r²SCAN molecular dynamics gives the recoil ejection of Cl from the surface of reconstructed amorphous Al₂O₃ with OH, plus 0.9 HCl per nm² (outward normal impulse on the chlorine atom, bound to 1 surface aluminum atom and recessed 0.34 Å from the highest atom, recoil energy 6.255 eV, one trajectory in a 1.11 nm² cell at 0 K) (remark: a learned potential made the glass) a kinetic energy of the Cl along the normal (at 8.8 fs) of 5.48 eV, a kinetic energy of the Cl along the normal (at 19.3 fs) of 4.33 eV, a kinetic energy of the Cl along the normal (at 29.8 fs) of 3.53 eV, a kinetic energy of the Cl along the normal (at 41.8 fs) of 2.93 eV and a kinetic energy of the Cl along the normal (at 55.3 fs) of 2.51 eV.

r²SCAN molecular dynamics gives the recoil ejection of Cl from the surface of hydroxylated monoclinic HfO2(001), with 7.6 bridging OH per nm², then modified (added HCl: 5.7 per nm²) (kick along the outward normal to the Cl atom, which has no covalent bonds to the surface and is outermost, 1.06 nm² cell at 0 K, one trajectory after a recoil of 5.597 eV) a kinetic energy of the Cl along the normal (at 10.3 fs) of 5.10 eV, a kinetic energy of the Cl along the normal (at 19.3 fs) of 4.40 eV, a kinetic energy of the Cl along the normal (at 29.8 fs) of 3.69 eV, a kinetic energy of the Cl along the normal (at 41.8 fs) of 3.08 eV and a kinetic energy of the Cl along the normal (at 55.3 fs) of 2.63 eV.

r²SCAN molecular dynamics gives the recoil ejection of Cl from the surface of initially clean a-InGaZnO₄ carrying 6.0 HCl per square nanometre (outward normal impulse on the chlorine atom, bound to 1 surface zinc atom and recessed 0.59 Å from the highest atom, recoil energy 5.093 eV, one trajectory in a 1.16 nm² cell at 0 K) (remark: a learned potential made the glass) a kinetic energy of the Cl along the normal (at 101.8 fs) of 0.94 eV.